DFT results

formula; symmetry; case; method; result
In5SnSb3Te; P1; -; r2SCAN+rVV10; V/N 35 Å³/atom
SrCaSi; Pnma; start: r²SCAN; G₀W₀@r2SCAN; "smallest vertical quasi-particle gap at the G₀W₀ level with an r²SCAN reference 1.02 eV; smallest vertical gap minus band gap by single-shot GW on r2SCAN orbitals 0.02 eV"
Ti2NbMo2; R-3m; -; r2SCAN meta-GGA; "shear modulus 57 GPa; modulus of elasticity in tension 156 GPa"
titanium gallium carbide Ti4GaC3; P63/mmc; -; r2SCAN meta-GGA; V/N 12 Å³/atom